{"compound": "ordered Cd₀.₅Hg₀.₅Se₀.₅Te₀.₅", "space_group": "I2₁2₁2₁, no. 24", "method": "PET-MAD-S 1.6+D3(BJ) (machine-learned potential)", "lowest zone-centre optic mode frequency (negative when imaginary) [1/cm]": 21.27}
{"compound": "Zn4Hg2Se4TeS", "space_group": "Cm", "method": "DFT-r2SCAN", "lowest zone-centre optic mode frequency (negative when imaginary) [1/cm]": 16.31}